Simulation summary

1. isolated Al atom on defective free-standing ML 1T-HfSe<sub>2</sub> (one V_Se, upper Se sublayer): rev-vdW-DF2 on r2SCAN+rVV10 geometries (remark: not checked against measurements; assumes that the spin changes freely) energy barrier for penetration through the sheet from above, measured from the landing site 1.58 eV, activation energy for passing through the sheet from below, starting from the landing site 1.27 eV
2. one Zr atom on free-standing graphene with a single C vacancy whose 3 rim atoms are replaced by N: r2SCAN+rVV10 (remark: not checked against measurements; leaving the opening costs more) penetration barrier through the sheet from the landing site 2.00 eV